Within r²SCAN+rVV10, the reaction HCl(g) → HCl(surface, split or whole) on initially bare tetragonal SrTiO3(001), SrO-ended, after adsorbing 2.5 HCl per nm² (1.21 nm² cell) (remark: not checked against measurements) is found to have a cumulative average reaction energy up to this coverage, starting from zero of -2.46 eV and an avg. reaction energy, initial coverage 0.8 nm⁻², final coverage as stated of -2.34 eV.
Within rev-vdW-DF2//r²SCAN+rVV10, the reaction H(surface) + 1/2 Cl2(g) → Cl(surface) + 1/2 H2(g) on diamond(100)-(2×1), with one H on each dimer atom, after replacing 4.0 H per nm² by Cl (surface unit cell of 1.01 nm²) (remark: r2SCAN+rVV10 missed its lab check on metals) is found to have a cumulative average reaction energy up to this coverage, starting from zero of -0.31 eV.
Within HSE06//r²SCAN+rVV10, the reaction 1/2 O2(g) → O(surface) on Ge(100)-(2×1), with one Cl on each dimer atom, after adsorbing 6.3 O per nm² (1.28 nm² cell) (remark: r2SCAN+rVV10 missed its lab check on metals; a rebuilt layer, which a real surface needn't reach) is found to have a cumulative average reaction energy up to this coverage, starting from zero of -2.28 eV and an avg. reaction energy, initial coverage 3.1 nm⁻², final coverage as stated of -2.35 eV.
The reaction NH3(g) → N(surface) + 3/2 H2(g) on N-covered Rh(100) at a coverage of 13.9 N atoms/nm², starting from the clean surface (surface unit cell of 1.15 nm²) was studied in RPBE//r²SCAN+rVV10 (remark: r2SCAN+rVV10 missed its lab check; a rebuilt layer, which a real surface needn't reach; r2SCAN+rVV10's magnetism here may be an artefact), where its cumulative average reaction energy up to this coverage, starting from zero equals 1.40 eV.
Within r²SCAN+rVV10, the reaction H(g) → H(surface) on H-covered Au(100) at a coverage of 23.8 H atoms/nm², starting from the clean surface (surface unit cell of 1.34 nm²) (remark: this method missed its lab check; a rebuilt layer, which a real surface needn't reach) is found to have a cumulative average reaction energy up to this coverage, starting from zero of -2.09 eV.
The reaction O(surface) + Br2(g) → 2 Br(surface) + 1/2 O2(g) on initially bare a-Al2O3 after replacement of 0.9 O/nm² with Br (2 Br per O replaced) (surface unit cell of 1.11 nm²) was studied in RPBE//r²SCAN+rVV10 (remark: not checked against measurements; a rebuilt layer, which a real surface needn't reach; one patch of a glass that a learned potential made), where its cumulative average reaction energy up to this coverage, starting from zero equals -0.20 eV.
Within r²SCAN+rVV10, the reaction 1/2 Br2(g) → Br(surface) on Br-covered Ru(10-10) at a coverage of 6.5 Br atoms/nm², starting from the clean surface (surface unit cell of 0.92 nm²) (remark: this method missed its lab check; r2SCAN+rVV10's magnetism here may be an artefact) is found to have a cumulative average reaction energy up to this coverage, starting from zero of -2.55 eV and an avg. reaction energy, initial coverage 4.4 nm⁻², final coverage as stated of -2.15 eV.
The reaction HF(g) → HF(surface, split or whole) on initially bare α-MoO3(010), after adsorbing 7.0 HF per nm² (1.29 nm² cell) was studied in RPA@PBEsol//r²SCAN+rVV10 (remark: not checked against measurements; a rebuilt layer, which a real surface needn't reach; the slab may be too thin), where its cumulative average reaction energy up to this coverage, starting from zero equals -0.34 eV.
The reaction HCl(g) → Cl(surface) + 1/2 H2(g) on initially clean, unterminated 4H-SiC(11-20) after adsorbing 1.9 nm⁻² of Cl (surface unit cell of 1.07 nm²) was studied in r²SCAN+rVV10 (remark: this method missed its lab check on metals), where its cumulative average reaction energy up to this coverage, starting from zero equals -1.51 eV.
Within rev-vdW-DF2//r²SCAN+rVV10, the reaction S(g) → S(surface) on S-covered Cu(100) at a coverage of 11.8 S atoms/nm², starting from the clean surface (surface unit cell of 1.01 nm²) (remark: r2SCAN+rVV10 missed its lab check; a rebuilt layer, which a real surface needn't reach) is found to have a cumulative average reaction energy up to this coverage, starting from zero of -4.12 eV.
Within HSE06//r²SCAN+rVV10, the reaction HBr(g) → Br(surface) + 1/2 H2(g) on InP(110) surface carrying 16.3 adsorbed bromine atoms per nm², with no adsorbates beforehand (surface unit cell of 1.47 nm²) (remark: r2SCAN+rVV10 missed its lab check on metals; a lower structure may exist; a rebuilt layer, which a real surface needn't reach) is found to have a cumulative average reaction energy up to this coverage, starting from zero of -0.46 eV.
The reaction OH(surface) + 1/2 Cl2(g) → Cl(surface) + 1/2 O2(g) + 1/2 H2(g) on hydroxylated monoclinic ZrO2(001) with a bridging OH coverage of 7.5 per nm², in which 0.9 OH per nm² have been replaced by Cl (surface unit cell of 1.07 nm²) was studied in HSE06//r²SCAN+rVV10 (remark: not checked against measurements), where its cumulative average reaction energy up to this coverage, starting from zero equals 1.63 eV.
Within rev-vdW-DF2//r²SCAN+rVV10, the reaction HF(g) → F(surface) + 1/2 H2(g) on F-covered Ag(111) at a coverage of 1.2 F atoms/nm², starting from the clean surface (surface unit cell of 0.86 nm²) (remark: r2SCAN+rVV10 missed its lab check) is found to have a cumulative average reaction energy up to this coverage, starting from zero of 0.16 eV.